[PBEsol+DMFT] MoRuIrO6 [P3m1], neutral H interstitial, 36-atom cell: maximum dynamically screened moment of a d shell in the paramagnetic state = 1.835 μ_B, highest instantaneous on-site magnetic moment of the d electrons = 2.174 μ_B
[PBEsol+DMFT] Mn2AsSb [P-6m2]: maximum dynamically screened moment of a d shell in the paramagnetic state = 2.663 μ_B, highest instantaneous on-site magnetic moment of the d electrons = 3.019 μ_B
[PBEsol+DMFT] B2 CoAl: maximum dynamically screened moment of a d shell in the paramagnetic state = 0.143 μ_B, highest instantaneous on-site magnetic moment of the d electrons = 1.313 μ_B
[PBEsol+DMFT] triclinic NaLiMnIBr3 [#1]: maximum dynamically screened moment of a d shell in the paramagnetic state = 4.857 μ_B, highest instantaneous on-site magnetic moment of the d electrons = 4.871 μ_B
[PBEsol+DMFT] TiMn2Sb [Fm-3m], Pb substituting for Sb, 1 in 8: maximum dynamically screened moment of a d shell in the paramagnetic state = 0.646 μ_B, highest instantaneous on-site magnetic moment of the d electrons = 2.014 μ_B
[PBEsol+DMFT] (10-11) hexagonal Mn3Ge surface [#194], 6.0-Å-thick slab: maximum dynamically screened moment of a d shell in the paramagnetic state = 3.266 μ_B, highest instantaneous on-site magnetic moment of the d electrons = 3.478 μ_B
[PBEsol+DMFT] (100) tetragonal Cs2NiCl5 surface [#107], 7.2-Å-thick slab: maximum dynamically screened moment of a d shell in the paramagnetic state = 1.042 μ_B, highest instantaneous on-site magnetic moment of the d electrons = 1.386 μ_B
[PBEsol+DMFT] monoclinic FeIr2 [#11]: maximum dynamically screened moment of a d shell in the paramagnetic state = 1.112 μ_B, highest instantaneous on-site magnetic moment of the d electrons = 2.130 μ_B
[PBEsol+DMFT] cubic ScFeIrRh [#216]: maximum dynamically screened moment of a d shell in the paramagnetic state = 2.929 μ_B, highest instantaneous on-site magnetic moment of the d electrons = 3.065 μ_B
[PBEsol+DMFT] tetragonal Mn2RuZnN [#123], V_N[0], 40 atoms per supercell: maximum dynamically screened moment of a d shell in the paramagnetic state = 3.282 μ_B, highest instantaneous on-site magnetic moment of the d electrons = 3.507 μ_B
[PBEsol+DMFT] tetragonal V4MnAl [#123]: maximum dynamically screened moment of a d shell in the paramagnetic state = 0.516 μ_B, highest instantaneous on-site magnetic moment of the d electrons = 1.999 μ_B, effective mass enhancement = 1.425
[PBEsol+DMFT] (100) tetragonal Ir2NiO6 surface [#136], 8.9-Å-thick slab: maximum dynamically screened moment of a d shell in the paramagnetic state = 1.184 μ_B, highest instantaneous on-site magnetic moment of the d electrons = 1.583 μ_B, effective mass enhancement = 1.803